Calculated properties

When BaCu2Sn in P6_3/mmc, #194 is calculated with r²SCAN, the EFG V_zz (Ba) is -10.9 ×10²¹ V/m², the Ba quadrupolar asymmetry parameter η_Q is 0.00, the size of the Ba NMR quadrupolar coupling C_Q is 62.2 MHz, the maximum barium nuclear quadrupole resonance (NQR) frequency is 31.1 MHz, the EFG V_zz (Cu) is 6.07 ×10²¹ V/m² and the Cu quadrupolar asymmetry parameter η_Q is 0.00.